DFT results

rubidium sulfide, (111) film, about 9 Å thick, with K for the outermost Rb; PBEsol+SOC; ionization energy 3.34 eV
perovskite barium zirconium sulfide (100) surface, 14.2 Å film; HSE06@PBE; ionization energy 6.56 eV
iron [#225]; PW91 (remark: doubtful); density of states within about 0.2 eV of the Fermi level 1.613 states/eV per atom; mean Fermi velocity 3.781 10⁵ m/s
lithium silver fluoride LiAgF₂ [#31], (100) surface, 9.4 Å film; WC; surface energy 0.39 J/m2
chalcostibite copper antimony disulfide (100) surface, 6.0 Å film; PET-MAD-S 1.6 (machine-learned potential); surface energy 0.45 J/m2
Pt2CuAl6 [P-3m1], Ge substituting for Al (next to 6 Al and 4 Pt), 16.7% Ge; r2SCAN meta-GGA; density of states within about 0.4 eV of the Fermi level 0.308 states/eV per atom
ordered Ga₀.₆Al₀.₄P₀.₈As₀.₂ (010) surface [#8], 5.8 Å film; GGA-PBEsol; ionization energy 5.44 eV
cobalt nickel ruthenium silicide Co₂NiRuSi₈ [#25]; GFN1-xTB (tight binding); bulk modulus 140 GPa
ordered Si₀.₅Sn₀.₂₅Ge₀.₂₅ (110) surface [#123], 10.9 Å film; PET-OMAD-S (machine-learned potential); surface energy 0.42 J/m2
Ga₃Al₃As₅P [#8]; r2SCAN meta-GGA (remark: doubtful: it includes the strain energy of another functional's geometry); energy of mixing from GaAlAs2 and GaAlP2 in the P1 structure 6.411 meV/atom
intermetallic CoNiCu (112̄0) surface [#156], 5.0 Å film; EAM (force field); surface energy 2.00 J/m2
B₂NP (112̄0) surface [#160], 7.3 Å film; GGA-PBE; ionization energy 5.05 eV